DFT results

Formula & Symmetry & Functional & Net magnetic moment [μB per atom] \\
\hline
monoclinic Ba2CoMnAl2F14 & C2/c, no. 15 & r2SCAN+U & 0.10 \\
trigonal CdMnSnCl6 & P-31c, no. 163 & r2SCAN+U+rVV10 & 0.00 \\
orthorhombic Cr8P5 & Amm2, no. 38 & r2SCAN & 0.00 \\
monoclinic Tl2U3OsO12 & Cm, no. 8 & r2SCAN & 0.00 \\
orthorhombic CuPdO3 & Cmmm, no. 65 & r2SCAN & 0.00 \\
triclinic CuTaO3F & P-1, no. 2 & r2SCAN+U & 0.00 \\
tetragonal Ni5PdPt4 & P4/mmm, no. 123 & r2SCAN & 0.63 \\
orthorhombic CrRh & Pmma, no. 51 & r2SCAN & 0.00 \\
orthorhombic AgCrGeS3 & Cmcm, no. 63 & r2SCAN & 0.00 \\
cubic UAl3 (uranium trialuminide) & Pm-3m, no. 221 & r2SCAN & 0.00 \\
Na2NpO4 & Pbam & r2SCAN+U & 0.00 \\
tetragonal La3Y12Sc & P4/mmm, no. 123 & r2SCAN & 0.00 \\
Sr2AlOsO6 & Fm-3m & r2SCAN & 0.00 \\
rhombohedral Na3Cd3RuO8 & R-3m, no. 166 & r2SCAN & 0.07 \\
monoclinic NaFeVTe3 & P21/m, no. 11 & r2SCAN & 0.27 \\
CoNi2Sn4 & R-3m & r2SCAN & 0.00 \\
orthorhombic FrCoFeF6 & Imma, no. 74 & r2SCAN+U & 0.22 \\
orthorhombic NbCrFe & Imma, no. 74 & r2SCAN & 0.00 \\
triclinic Zn3Mn2Ta4O16 & P1, no. 1 & r2SCAN+U & 0.00 \\
trigonal SrScPuO6 & P-31c, no. 163 & r2SCAN & 0.11 \\
tetragonal TaFe2Pd & P4/mmm, no. 123 & r2SCAN & 0.72 \\
rhombohedral Ac6PuO12 & R-3, no. 148 & r2SCAN & 0.11 \\
monoclinic Y5Sc4Mg & P2/m, no. 10 & r2SCAN & 0.53 \\
hexagonal Y10Sn3Te3 & P-62m, no. 189 & r2SCAN & 0.19 \\
Ta2MoSeS5 & Cm & r2SCAN+rVV10 & 0.00 \\
monoclinic Na2CeSbTe4 & P2/m, no. 10 & r2SCAN+rVV10 & 0.12 \\
monoclinic Li2MoO3 (lithium molybdate(IV)) & C2/m, no. 12 & r2SCAN+U & 0.00 \\
monoclinic K2Cu3RuF12 & C2, no. 5 & r2SCAN & 0.00 \\
monoclinic UH2I2Cl2 & C2/m, no. 12 & r2SCAN+rVV10 & 0.29 \\
tetragonal CrNi14Zn & P4/mmm, no. 123 & r2SCAN & 0.35 \\
Cs3NaCa2F9 & P-3m1 & r2SCAN & 0.07 \\
orthorhombic CoNi2B & Cmcm, no. 63 & r2SCAN & 0.51 \\